Crystal	Symmetry	Method	Remark	Result
AlGa2SbAs2	Cm, monoclinic	LDA	-	direction-averaged hole mass m_h (harmonic mean) 0.108 m₀
GaCd2AgSe4	I-4, tetragonal	r²SCAN	-	direction-averaged hole mass m_h (harmonic mean) 0.230 m₀
MoNa2O2Te2	C2/c, monoclinic	r²SCAN	doubtful	direction-averaged hole mass m_h (harmonic mean) 1.149 m₀
Bi2RbNaO4	C2, monoclinic	r²SCAN	-	direction-averaged hole mass m_h (harmonic mean) 1.825 m₀
La2YMoO6	P1	HSE	not the ground state; doubtful	direction-averaged hole mass m_h (harmonic mean) 3.744 m₀
Mg2CaNP	P4/mmm, tetragonal	GGA-PBEsol	doubtful: the gap is so narrow that the bands may be inverted	direction-averaged hole mass m_h (harmonic mean) 0.120 m₀
Sn2ZrSSe5	P3m1, trigonal	mBEEF	-	direction-averaged hole mass m_h (harmonic mean) 0.333 m₀
RbIF6	R-3m, rhombohedral	LDA	-	direction-averaged hole mass m_h (harmonic mean) 3.611 m₀
PdAg2S2	Cmc2_1, orthorhombic	r2SCAN+rVV10	-	direction-averaged hole mass m_h (harmonic mean) 0.716 m₀
NbTaAg6S8	P-4m2, tetragonal	GGA-PBEsol	-	direction-averaged hole mass m_h (harmonic mean) 0.711 m₀; VRH shear modulus G 14.35 GPa; Young's modulus (Voigt–Reuss–Hill average) 37.04 GPa; elastic stiffness constant C11 47.52 GPa; elastic stiffness constant C12 29.06 GPa; elastic stiffness constant C13 11.67 GPa
MgHgSi2Sb4	I-4	r²SCAN	-	direction-averaged hole mass m_h (harmonic mean) 0.115 m₀; VRH shear modulus G 24.39 GPa; Young's modulus (Voigt–Reuss–Hill average) 62.96 GPa; elastic stiffness constant C11 74.38 GPa; elastic stiffness constant C12 38.05 GPa
Sn3CdPb2Se6	C2/m, monoclinic	HSE	doubtful	direction-averaged hole mass m_h (harmonic mean) 0.174 m₀
ZnCd2HgSe4	Pmm2	rMS-RPBEl	doubtful	direction-averaged hole mass m_h (harmonic mean) 0.139 m₀
Zn2Cd2Mg2Se3S3	P1, triclinic	r²SCAN	-	direction-averaged hole mass m_h (harmonic mean) 0.430 m₀; highest Γ-point phonon frequency of the simulation cell 348.9 cm-1; enthalpy of mixing ΔH_mix from the Cm end members MgCdZnSe3 and MgCdZnS3 1.625 meV atom⁻¹
RuTaLiSi	F-43m, cubic	HLE17	doubtful	direction-averaged hole mass m_h (harmonic mean) 0.705 m₀
In5As3S2O	Pmm2	HSE12	-	direction-averaged hole mass m_h (harmonic mean) 0.210 m₀